Computed values

crystal	space group	system	method	remark	effective mass of electrons [mₑ]	measured
InGaO3	C2/m	-	PBEsol	-	0.18	-
hexagonal diamond (carbon)	-	at p = 2 GPa	rSCAN	-	0.37	C (diamond, Fd-3m) at ambient pressure: electron mass 0.386 m_e (single crystal, conductivity, time-resolved cyclotron resonance)
Al7As4Sb3	R3m	ε_biax = +1% in the (0001) plane, all other strains zero	LDA	-	0.10	-
In6WO12	R-3	-	PBEsol+U	-	0.24	-
Na4SrTe2F2	P4/mmm	-	LDA	-	0.33	-
Cu3TaTe4 (copper tantalum telluride)	P-43m	-	LDA	-	0.93	-
AsNbO4	Pnna	-	PBE	-	1.08	-
Al4SbAs3	P-43m	-	LDA (VWN)	-	0.11	-
RbNaO	P4/nmm	-	revPBE+D3(BJ)	-	0.38	-
Sn2S3Se	-	sheet	PBEsol	-	0.35	-
Al4PAs3	Pmm2	-	LDA	-	0.30	-
MgCl2 (magnesium chloride)	P42/mnm	-	PBEsol+D3	-	0.36	-
BaPbSn2O6	Imm2	-	TASK	-	0.39	-
Al3AsSb2	P3m1	-	PBEsol	-	0.10	-
HfGeO4 (hafnium germanate)	P4/nbm	-	vdW-DF-cx	doubtful	0.66	-
RuOS	Pmn21	-	PBE	-	0.55	-